ordered CoTeBr0.5Cl0.5 in Pmm2; r2SCAN+rVV10; volume per atom 22.3 Å³/atom
C18H16N4Pt in C2/c; r2SCAN+rVV10 shifted to the HSE06 gap; refractive index at 589 nm for light polarized at 25° to a 1.75; refractive index along the b axis at 589 nm 2.06; refractive index at 42° from [001] at a wavelength of 589 nm 2.14
Sc4Bi2AsTe in P2/m; r2SCAN+rVV10; shear modulus 44.4 GPa; elastic modulus 111 GPa; Poisson's ratio ν 0.25; crystal density 6.75 g/cm^3; inverse volume compressibility 73.4 GPa; Ranganathan–Ostoja-Starzewski anisotropy index 0.77
Zr4Ru3Rh in Pmmm; r²SCAN; stiffness coefficient c11 305 GPa; stiffness coefficient c12 129 GPa; stiffness coefficient c13 128 GPa; stiffness coefficient c22 278 GPa; stiffness coefficient c23 155 GPa; stiffness coefficient c33 279 GPa
LiTlScBr5 in C2/c; r2SCAN+rVV10; number of electrons in occupied 6s states per Tl atom 2.0; VBM-referenced center of mass of the occupied Tl 6s partial DOS -3.28 eV; number of electrons in occupied 6p states per Tl atom 0.8; number of electrons in occupied 3d states per Sc atom 1.5; number of electrons in occupied 4p states per Br atom 5.5; VBM-referenced center of mass of the occupied Br 4p partial DOS -1.73 eV
LiGaZrCl6 in P-31c; HSE06; computed minimum direct band gap 3.20 eV; bandgap calculated with spin–orbit coupling (SOC) 2.96 eV
Ag2Zn in P-3m1; r²SCAN; shortest Ag–Zn bond length 2.69 Å
Mg3Ni2Sn in Fd-3m; r²SCAN; C_abs/V of a small sphere in water (400–700 nm) 15 μm²/μm³; C_abs/V of a small sphere in water (700–1350 nm) 3.6 μm²/μm³